DFT results

r²SCAN+rVV10 predicts that BiInS3 (P21/m) has a shortest In–S distance of 2.61 Å and a shortest Bi–S distance of 2.69 Å.
r²SCAN+rVV10 predicts that Ba2SiSe4 (P21/m) has a shortest Si–Se distance of 2.26 Å and a shortest Ba–Se distance of 3.22 Å.
r2SCAN predicts that inverse Heusler Fe2CoGe has a shortest Fe–Co distance of 2.46 Å, a nearest-neighbour Fe–Fe distance of 2.46 Å and a shortest Fe–Ge distance of 2.46 Å.
r²SCAN+U predicts that Co2P2O7 (P21/c) has a shortest P–O distance of 1.52 Å and a shortest Co–O distance of 2.03 Å.
r²SCAN+rVV10 gives Sr5TeSe4 (I4/m) a shortest Sr–Se distance of 3.08 Å and a shortest Sr–Te distance of 3.17 Å.
r2SCAN predicts that Pt2AuGa (P4/mmm) has a shortest Pt–Au distance of 2.78 Å and a shortest Pt–Ga distance of 2.78 Å.
r2SCAN predicts that LaIr2 (Fd-3m) has a nearest-neighbour Ir–Ir distance of 2.72 Å and a shortest La–Ir distance of 3.19 Å.
r²SCAN+U gives Na3Fe2SbO6 (C2/m) a shortest Sb–O distance of 2.01 Å, a shortest Fe–O distance of 2.15 Å and a shortest Na–O distance of 2.34 Å.
r2SCAN gives alpha-LiGaO2 a shortest Ga–O distance of 2.00 Å and a shortest Li–O distance of 2.14 Å.
r2SCAN predicts that GdNi2O4 (Fd-3m) has a shortest Ni–O distance of 2.03 Å and a shortest Gd–O distance of 2.15 Å.
r2SCAN gives Lu5Y3O12 (I212121) a shortest Lu–O distance of 2.19 Å and a shortest Y–O distance of 2.23 Å.
r²SCAN+U gives PrCrO3 (Pnma) a shortest Cr–O distance of 1.98 Å and a shortest Pr–O distance of 2.39 Å.
r2SCAN gives KNaGdNbO5 (P4/nmm) a shortest Nb–O distance of 1.84 Å, a shortest Na–O distance of 2.27 Å, a shortest Gd–O distance of 2.43 Å and a shortest K–O distance of 2.84 Å.
r2SCAN gives Sr2Cu2ZrSe5 (C2/m) a shortest Cu–Se distance of 2.40 Å, a shortest Zr–Se distance of 2.72 Å and a shortest Sr–Se distance of 3.04 Å.
r2SCAN predicts that Gd2O2Se (P-3m1) has a shortest Gd–O distance of 2.31 Å and a shortest Gd–Se distance of 3.00 Å.
r²SCAN+rVV10 gives MoTeSe (R3m) a shortest Mo–Se distance of 2.54 Å and a shortest Mo–Te distance of 2.71 Å.
r2SCAN predicts that Sr3CdIrO6 (R-3c) has a shortest Ir–O distance of 2.03 Å, a shortest Cd–O distance of 2.34 Å and a shortest Sr–O distance of 2.54 Å.
r²SCAN+U+rVV10 predicts that FeZrCl6 (C2/c) has a shortest Zr–Cl distance of 2.46 Å and a shortest Fe–Cl distance of 2.47 Å.
r²SCAN+U gives Bi2NiO6 (Pnnm) a shortest Ni–O distance of 1.99 Å and a shortest Bi–O distance of 2.08 Å.
r2SCAN gives Cu2MgSn3S8 (R-3m) a shortest Cu–S distance of 2.28 Å, a shortest Mg–S distance of 2.56 Å and a shortest Sn–S distance of 2.56 Å.
r2SCAN gives SrHgO2 (R-3m) a shortest Hg–O distance of 1.96 Å and a shortest Sr–O distance of 2.52 Å.
r²SCAN+U gives Ca4MnF10 (R-3m) a shortest Mn–F distance of 2.19 Å and a shortest Ca–F distance of 2.32 Å.
r²SCAN+rVV10 predicts that SrInAs (Pnma) has a shortest In–As distance of 2.67 Å and a shortest Sr–As distance of 3.15 Å.
r2SCAN predicts that Ba2Fe2OSe2F2 (I4/mmm) has a shortest Fe–O distance of 2.09 Å, a shortest Ba–F distance of 2.62 Å and a shortest Fe–Se distance of 2.72 Å.
r2SCAN predicts that WMo3 (Fm-3m) has a nearest-neighbour Mo–Mo distance of 2.73 Å and a shortest W–Mo distance of 2.73 Å.
r2SCAN predicts that BaB2S6 (Cmce) has a shortest B–S distance of 1.92 Å and a shortest Ba–S distance of 3.28 Å.
r²SCAN+rVV10 gives SbSe2 (C2/m) a nearest-neighbour Se–Se distance of 2.37 Å and a shortest Sb–Se distance of 2.60 Å.
r²SCAN+rVV10 gives RbCeSe2 (R-3m) a shortest Ce–Se distance of 3.00 Å and a shortest Rb–Se distance of 3.45 Å.
r²SCAN+U predicts that Sr2MnMoO6 (I4/m) has a shortest Mo–O distance of 1.89 Å, a shortest Mn–O distance of 1.94 Å and a shortest Sr–O distance of 2.60 Å.
r2SCAN gives Na4TeO5 (P-1) a shortest Te–O distance of 1.90 Å and a shortest Na–O distance of 2.28 Å.
r2SCAN predicts that CaPd3O4 (Pm-3n) has a shortest Pd–O distance of 2.04 Å and a shortest Ca–O distance of 2.49 Å.
r²SCAN+rVV10 predicts that Mn2CrSe6 (C2/m) has a shortest Mn–Se distance of 2.46 Å and a shortest Cr–Se distance of 2.50 Å.